DFT results

At the DFT-r2SCAN level, Si-site Hg (Hg_Si) in beta-trisilicon tetranitride (net magnetization 1 μB (q = -3), 0 μB (q = -4)) (remark: it has rearranged away from the named sites; one charge is never the lowest (negative U); an unsure charge correction) shows a ΔQ in the one-dimensional configuration coordinate diagram (-3/-4) of 3.95 amu^½ Å and a ΔR_max between charge states -3 and -4 of 0.26 Å.
According to r2SCAN+rVV10, the reaction NH3(g) → NH2* + H* (dissociative adsorption; NH2 goes to the Al atom and H to the N atom) at two bonded surface atoms (bare Al and bare N) on clean GaN(10-10) (1.32 nm² cell) (remark: a state may be no true minimum) has a N-Al bond length of the newly formed bond in the product of 1.80 Å and a H-N bond length of the newly formed bond in the product of 1.02 Å.
At the rev-vdW-DF2 level, an adlayer of Cp on Si-terminated C49-TiSi2(021) (axes a < c < b) (lateral cell area: 1.36 nm²) (remark: not checked against measurements) shows an adlayer formation energy per adsorbate at 0.7/nm², with gaseous CH₄ and H₂ as reference states of 5.28 eV, an adlayer formation energy per adsorbate at 1.5/nm², with gaseous CH₄ and H₂ as reference states of 5.30 eV, an adlayer formation energy per adsorbate at 2.2/nm², with gaseous CH₄ and H₂ as reference states of 5.37 eV, an adlayer formation energy per adsorbate at 2.9/nm², with gaseous CH₄ and H₂ as reference states of 5.40 eV, an adlayer formation energy per adsorbate at 4.4/nm², with gaseous CH₄ and H₂ as reference states of 5.64 eV and an adlayer formation energy per adsorbate at 5.2/nm², with gaseous CH₄ and H₂ as reference states of 5.89 eV.
According to LAK ΔSCF on r2SCAN geometries, the nearest metal to an H on metal at interstitial H (charge -1) in amorphous In-Ga-Zn-O (In:Ga:Zn = 3:1:2) (remark: not checked against measurements; a learned potential made the glass; some sites include a lasting rearrangement of the glass; most sites probably have a lower form) has a 1σ scatter in ΔE_B(In 3d) over 8 sites where the atom is In of 0.22 eV.
According to PBEsol on r2SCAN+rVV10 geometries, a free-standing (110) film of 9 cation layers cut from rock salt (Fm-3m) MgO (bare) (remark: not checked against measurements) has a specific surface energy (mean of both faces) of 2.37 J/m^2, an energy relative to the bulk rock salt (Fm-3m) phase of 406.8 meV per cation and a magnitude of the vacuum-level step across the film of 0.00 eV.
According to PBE0-D3(BJ), gaseous Sn(NHtBu)4 has a shortest centre–ligand Sn–N bond length of 2.021 Å, a longest center-to-ligand Sn-N distance of 2.031 Å, an IAO charge on the central Sn of 1.46 e and a q(Sn) of the central atom from Bader analysis of 2.17 e.
According to r2SCAN-D4//ωB97X-D3(BJ), the gas-phase dissociative electron attachment e⁻ + (CH2SiH2)3 → C3H11Si3⁻ (SMILES [CH]1[SiH2]C[SiH2]C[SiH2]1) + H (parent molecule: 1,3,5-trisilacyclohexane) (remark: not checked against measurements) has a thermochemical threshold at 0 K of 2.25 eV.
At the r2SCAN on r2SCAN+rVV10 geometries level, an O atom (in C9H17HfN2O3; bonded to O and C; accepting an H bond from O) of the adsorbed product of the step O-Hf(C5H5)(NMe2)2* + O3 → O-Hf(C5H5)(NMe2)(NMeCH2-OOOH)* (earlier: HfCp(NMe2)3 binds at O-H and loses NMe2 as HNMe2) on α-cristobalite SiO2(101) with 4.9 single silanols per nm² (coverage 0.61 per nm²) (remark: the product may have lower forms) shows an O Bader charge (ground state) of -0.56 e.
According to binary-encounter-Bethe (BEB) theory on Hartree-Fock orbitals with an ωB97M-V threshold, gaseous SnH (name: tin monohydride) (remark: not checked against measurements) has an electron ionization (EI) cross-section peak energy of 42 eV.
According to optB88-vdW//rev-vdW-DF2, the elementary step CH₂NH* + * → CH₂N* + H* on Al₃Ti(110) with Al termination (remark: the same calculation in rev-vdW-DF2 missed its lab check) has a transition-state energy relative to the adsorbed reactant of 0.81 eV and a transition-state energy relative to the gas-phase reactant of -0.83 eV.
At the vdW-DF2 level, H₂O on clean RuO₂(110) (non-dissociative adsorption, θ = 0.85 nm⁻²) (remark: the same calculation in r2SCAN+rVV10 missed its lab check) shows an E_ads (negative for stable adsorption) of -1.10 eV.
According to ωB97M-V//ωB97X-D3(BJ), the gas-phase dissociation ZnEt2(NH3) → ZnEt(NH3) + C2H5 (remark: not checked against measurements) has a ΔE_diss(0 K) of 2.91 eV.
According to r2SCAN+rVV10, Ca/Si co-substituted AlN in the layered hexagonal phase, kept flat, with cation-site fractions of 8.33% and 8.33%, respectively (wz (0001) in-plane lattice, ε_∥ = -2%, 1 SQS, Al₄₀Ca₄Si₄N₄₈) has a V per cation of 19.18 Å³, a lattice parameter ratio c/a of 1.519 and an in-plane film stress, averaged over the two in-plane directions (tensile > 0) of -44.2 GPa.
At the r2SCAN+rVV10//rev-vdW-DF2 level, the reaction H₂* + O* → OH* + H* on W(110) (remark: not checked against measurements) shows a Δ_rE for separately adsorbed species of 0.20 eV.
At the DFT-PBEsol level, Cu2As (P4/nmm) (remark: not checked against measurements) shows a G/A (ballistic) across (001) of 0.650 ×10¹⁵ S/m², a G/A (ballistic) across (100) of 0.786 ×10¹⁵ S/m², a G/A (ballistic) across (110) of 0.782 ×10¹⁵ S/m², a G/A (ballistic) across (101) of 0.740 ×10¹⁵ S/m², a G/A (ballistic) across (111) of 0.761 ×10¹⁵ S/m² and an orientation-averaged ballistic conductance per unit area of 0.744 ×10¹⁵ S/m².
According to DFT-PBEsol, a single Cu adatom on Ga-substituted Mo(110) (Ga in 1/4 of the top layer) (remark: not checked against measurements; the added element's arrangement is assumed) has an E_d (hopping, easiest direction) of 0.463 eV and an E_a (exchange mechanism, adatom with surface atom) of 0.908 eV.
At the DFT-r2SCAN level, cleavage through a sheet of Be on Ru sites in the (0001) plane of Ru (P63/mmc) (3.95 Be per nm² or 1 per 4 primitive cells of the plane, neutral cell, cut between atomic planes 2.13 Å apart) (remark: not checked against measurements) shows a change in rigid work of separation per Be atom relative to the pure crystal of -0.86 eV, a critical cleavage stress σ_c for rigid separation of 36.2 GPa and a relative shift of the maximum traction from the pure-crystal value of -8.6 %.
At the optB88-vdW//rev-vdW-DF2 level, SiH3 adsorbed on Mo/Si-terminated tetragonal MoSi2(110) (remark: the same calculation in rev-vdW-DF2 missed its lab check) shows a formation energy w.r.t. SiH₄(g) + H₂(g) of -0.93 eV.
At the transition-state theory on HSE06-D3(BJ)//r2SCAN+rVV10 level, the reaction [C2H3O2]* + Mo(PhEt)2 → [C2H3O2]Mo(PhEt)* + PhEt (Mo(PhEt)2 = bis(ethylbenzene)molybdenum) at a full inhibitor layer of acetic acid (bound by AcOH + OH* → C2H3O2* + H2O; 5.4 per nm²) on a-Al₂O₃ slab with 7.2 surface OH per nm² (at a gas pressure of 10 Pa, in a 1.11 nm² simulation cell) (remark: not checked against measurements; an unconfirmed saddle; one patch of a glass that a learned potential made; the reference layer relaxed to a lower form; the slab has a lower form; with estimated vibrations) shows an Arrhenius parameter E_a for the rate constant from the adsorbed state at 250 °C of 1.55 eV, a log k (base 10, k in s⁻¹) for the surface reaction from the adsorbed state at 250 °C of -2.0 and a log10 of the reactive uptake coefficient at 250 °C of -14.2.
At the r2SCAN+rVV10//rev-vdW-DF2 level, the reaction acac* → CH3C(CH)O* + CH3CO* on Cu(111) (acac: acetylacetonate) (remark: the same calculation in rev-vdW-DF2 missed its lab check) shows a transition-state energy relative to the adsorbed reactant of 1.26 eV.
At the harmonic transition-state theory on optB88-vdW//rev-vdW-DF2 level, the reaction Ir(cyclo[CCHCHCHCH])* → Ir* + cyclo[CCHCHCHCH]* on Al/Ir-terminated IrAl(110) (remark: the same calculation in rev-vdW-DF2 missed its lab check on barriers) shows a log10 of the forward rate constant in s⁻¹ at 200 °C of 1.0, a log10 of the forward rate constant in s⁻¹ at 300 °C of 3.2, a log10 of the forward rate constant in s⁻¹ at 400 °C of 4.7 and a lg(k_rev/s⁻¹) at 300 °C, site-normalised, unit coverages of 11.8.
At the r2SCAN ΔSCF level, an O atom (neighbours Ga at 1.82 Å (which has 4 O), Zn at 1.94 Å (4 O), Zn at 2.02 Å (4 O); 2.57 Å from the defect) at interstitial H (charge -1; as H on metal; nearest metals Zn at 1.6 Å, Zn at 1.8 Å, In at 2.9 Å, Zn at 3.0 Å and In at 3.3 Å) in amorphous In-Ga-Zn-O (In:Ga:Zn = 1:1:4) (remark: not checked against measurements; a learned potential made the glass; usually not the lowest form at this charge; without the cell's charged background, about 0.2 eV higher per unit of positive charge) shows an oxygen 1s core-level binding energy minus its mean value in the film without defects of -0.48 eV.
At the PBE0-D3(BJ)/SMD//B3LYP-D4 level, the conversion of H₂O₂ and GaCl₂(NH₂)(H₂O) to GaCl₂(ONH₂)(H₂O) and H₂O in an aqueous medium (in pure water, 1 M undissociated molecules, continuum solvation only) (remark: checked against only a few measurements) shows a free energy of reaction ΔG_r (T = 25 °C) of -77.1 kJ/mol.
According to DFT-PBEsol, diffusion of the Si self-interstitial along the coincidence interface of tetragonal MoSi2(110) with N-terminated TiN(111) (matched at 4:9 surface cells, rotated by 0.1°, TiN strained by 0.9% and 0.6%) (remark: the same calculation in r2SCAN missed its lab check; an idealized interface) has a migration barrier E_m, [1̄11] direction of 0.83 eV, an in-plane hopping barrier perpendicular to [1̄11] of 0.83 eV, a lowest activation energy for migration along the boundary minus that in the bulk of 0.42 eV and a migration barrier in the easiest direction minus the bulk's, plus the segregation energy of -5.47 eV.
At the r2SCAN+rVV10 level, butanethiol adsorbed on GaN(0001), with OH on three in four of the top Ga atoms and H2O on the rest (1.05 nm² cell) (remark: the polar slab has an unscreened field; the slab has a lower form) shows a change in the cell's dipole moment on adsorption (positive if its positive end points outward) of -0.02 e Å, a shift in the adsorption energy due to zero-point vibrations of 0.04 eV and a harmonic adsorption entropy at 250 °C and 1 bar of -176 J/(mol K).
According to r2SCAN+rVV10, a surface Ge atom (bonded to H and 3 Ge; level with the surface's top heavy atom; one of 8 alike) of Ge(100)-(2×1) with the dangling bond of every dimer atom saturated by one H has a germanium–hydrogen bond length of 1.54 Å, a min. Ge-Ge bond distance of 2.45 Å and a maximum bond distance r_max(Ge–Ge) of 2.50 Å.
At the r2SCAN+rVV10+SOC level, free-standing monolayer MoSi2N4 (remark: such values missed their lab check) shows an E_VBM vs. vacuum of -5.47 eV.
At the HSE06 on r2SCAN geometries level, a Zn atom (bonded to 4 O; 3.15 Å from the defect) at an O vacancy holding one H (charge +1; as H on metal; the missing O was bonded to 1 In and 3 Zn; nearest metals Zn at 1.9 Å, In at 1.9 Å, Zn at 2.0 Å, Zn at 3.1 Å and Zn at 3.2 Å) in a-InGaZnO₄ at a low density of 4.75 g/cm³ (remark: such values missed their lab check; a learned potential made the glass) shows a ⁶⁷Zn quadrupolar coupling constant C_Q of -8.4 MHz.
At the r2SCAN on r2SCAN+rVV10 geometries level, hexagonal 2H-WSe₂ (P63/mmc) with Se sites 2.08% occupied by N (6.7×10²⁰ dopants/cm³) (bulk layered compound, periodic impurities in the neutral charge state, lattice vectors from r2SCAN+rVV10 before doping, SOC off) (remark: not checked against measurements; its carriers are neither clearly free nor bound) shows a doping-induced shift of the lowest level of the split conduction band edge (minority spin) of 0.025 eV, a spectral weight of the lowest level of the split conduction band edge (minority spin) of 60 %, a dopant-induced shift ΔE of the second-lowest sublevel of the minority-spin conduction-band edge of 0.110 eV, a spectral weight of the 2nd-lowest sublevel of the split CB edge for minority spin of 21 %, a shift on doping of the third-lowest level into which the conduction band edge splits (minority spin) of 0.271 eV and a spectral weight of the third-lowest level into which the conduction band edge splits (minority spin) of 12 %.
At the r2SCAN ΔSCF on r2SCAN+rVV10 geometries level, an N atom (bonded to H and 2 Si, and to Zr of the surface; donating an H bond to O) of intact adsorbed SiMe3(NHSiMe3) on bare monoclinic ZrO2(-111) (coverage 0.75 per nm²) (remark: its lab check passed, but had no case like this; at best metastable, as a reacted form is lower) shows a N 1s core ionization energy (relative to the vacuum level of the surface with no adsorbate, calibrated using one experimental peak) of 403.27 eV.
At the DFT-r2SCAN level, wz-AlN:Zn,Ti with 4.17% Zn and 4.17% Ti as percentages of all cation sites (zero external stress, random alloy modelled by one Al₄₄Zn₂Ti₂N₄₈ SQS) shows a longitudinal wave velocity along the c axis at constant electric displacement of 10.62 km/s.
At the DFT (LDA) level, polar orthorhombic ZrO₂ (space group 29) with cation-site Sr at 3.12% and compensating O vacancies on 1.56% of the O sublattice (one Zr₃₁SrO₆₃ quasi-random supercell as a single-domain (111) film, equibiaxial strain of -3%, Voigt axes set with 1 on the long axis and 3 on the polarization vector counted from the fluorite structure) (remark: not checked against measurements) shows a stiffness tensor element c44 of 85 GPa, a stiffness tensor element c55 of 93 GPa and a stiffness tensor element c66 of 122 GPa.